First-principles data

amorphous ZrO2 with a CdW overlayer was studied in DFT (r2SCAN) (remark: a learned potential made the glass), where its Φ_m,vac (separated metal slab) equals 3.92 eV and its unrelaxed W_sep equals 0.808 J m⁻².
Within DFT (r2SCAN), amorphous ZrO2 with a Ti3Fe overlayer (remark: a learned potential made the glass) is found to have a Φ_m,vac (separated metal slab) of 3.56 eV and an unrelaxed W_sep of 4.35 J m⁻².
amorphous HfO2 with a Mg3Ru overlayer was studied in DFT (r2SCAN) (remark: a learned potential made the glass), where its Φ_m,vac (separated metal slab) equals 3.35 eV.
amorphous HfO2 with a ScZn overlayer was studied in DFT (r2SCAN) (remark: a learned potential made the glass), where its Φ_m,vac (separated metal slab) equals 3.15 eV and its unrelaxed W_sep equals 3.38 J m⁻².
amorphous HfSiO4 with a Sb3Pd overlayer was studied in DFT (r2SCAN) (remark: a learned potential made the glass), where its Φ_m,vac (separated metal slab) equals 4.38 eV and its unrelaxed W_sep equals 0.141 J m⁻².
Within DFT (r2SCAN), amorphous Al2O3 with a Ru overlayer (remark: a learned potential made the glass) is found to have a Φ_m,vac (separated metal slab) of 4.49 eV and an unrelaxed W_sep of 1.60 J m⁻².
Within DFT (r2SCAN), amorphous Al2O3 with a Sn3Pt overlayer (remark: a learned potential made the glass) is found to have a Φ_m,vac (separated metal slab) of 4.27 eV and an unrelaxed W_sep of 0.393 J m⁻².
Within DFT (r2SCAN), SbZr on amorphous HfO2 (remark: a learned potential made the glass) is found to have a Φ_m,vac (separated metal slab) of 3.67 eV and an unrelaxed W_sep of 1.55 J m⁻².
Within DFT (r2SCAN), amorphous ZrO2 with an Al3Sr overlayer (remark: a learned potential made the glass) is found to have a Φ_m,vac (separated metal slab) of 2.89 eV and an unrelaxed W_sep of 2.02 J m⁻².
Within DFT (r2SCAN), Fe3Ca on amorphous HfO2 (remark: a learned potential made the glass) is found to have a Φ_m,vac (separated metal slab) of 2.86 eV and an unrelaxed W_sep of 2.60 J m⁻².
amorphous ZrO2 with a Co3Zr overlayer was studied in DFT (r2SCAN) (remark: a learned potential made the glass), where its Φ_m,vac (separated metal slab) equals 3.74 eV and its unrelaxed W_sep equals 3.15 J m⁻².
Within DFT (r2SCAN), amorphous ZrO2 with a Zr3Y overlayer (remark: a learned potential made the glass) is found to have a Φ_m,vac (separated metal slab) of 3.12 eV and an unrelaxed W_sep of 4.22 J m⁻².
Within DFT (r2SCAN), Pt3Zr on amorphous ZrO2 (remark: a learned potential made the glass) is found to have a Φ_m,vac (separated metal slab) of 4.32 eV and an unrelaxed W_sep of 2.25 J m⁻².
BeIn on amorphous HfO2 was studied in DFT (r2SCAN) (remark: a learned potential made the glass), where its Φ_m,vac (separated metal slab) equals 4.11 eV and its unrelaxed W_sep equals 2.01 J m⁻².
amorphous HfO2 with an Au3Hf overlayer was studied in DFT (r2SCAN) (remark: a learned potential made the glass), where its Φ_m,vac (separated metal slab) equals 4.04 eV and its unrelaxed W_sep equals 2.44 J m⁻².
Au3Nb on amorphous HfSiO4 was studied in DFT (r2SCAN) (remark: a learned potential made the glass), where its Φ_m,vac (separated metal slab) equals 4.68 eV and its unrelaxed W_sep equals 0.410 J m⁻².
amorphous ZrO2 with a Cr3Ag overlayer was studied in DFT (r2SCAN) (remark: a learned potential made the glass), where its Φ_m,vac (separated metal slab) equals 3.92 eV and its unrelaxed W_sep equals 1.26 J m⁻².
Within DFT (r2SCAN), amorphous ZrO2 with a Mo3In overlayer (remark: a learned potential made the glass) is found to have a Φ_m,vac (separated metal slab) of 4.10 eV and an unrelaxed W_sep of 1.13 J m⁻².
amorphous ZrO2 with a Mo3Hf overlayer was studied in DFT (r2SCAN) (remark: a learned potential made the glass), where its Φ_m,vac (separated metal slab) equals 3.85 eV and its unrelaxed W_sep equals 3.45 J m⁻².
Within DFT (r2SCAN), amorphous HfO2 with a Pt3Ir overlayer (remark: a learned potential made the glass) is found to have a Φ_m,vac (separated metal slab) of 5.30 eV and an unrelaxed W_sep of 1.53 J m⁻².
amorphous Al2O3 with a LuPd overlayer was studied in DFT (r2SCAN) (remark: a learned potential made the glass), where its Φ_m,vac (separated metal slab) equals 3.05 eV and its unrelaxed W_sep equals 2.87 J m⁻².
amorphous HfO2 with a BeHf overlayer was studied in DFT (r2SCAN) (remark: a learned potential made the glass), where its Φ_m,vac (separated metal slab) equals 3.73 eV and its unrelaxed W_sep equals 3.83 J m⁻².
amorphous Al2O3 with an OsTi overlayer was studied in DFT (r2SCAN) (remark: a learned potential made the glass), where its Φ_m,vac (separated metal slab) equals 3.47 eV and its unrelaxed W_sep equals 3.50 J m⁻².
Ni3Ti on amorphous HfO2 was studied in DFT (r2SCAN) (remark: a learned potential made the glass), where its Φ_m,vac (separated metal slab) equals 3.95 eV and its unrelaxed W_sep equals 2.78 J m⁻².